MACE-MPA-0 (machine-learned potential) run on Ti₂NbMoS₈ (space group C2/m, no. 12) (remark: without LO-TO splitting) finished: maximum zone-center phonon frequency (no LO-TO splitting) = 354 cm⁻¹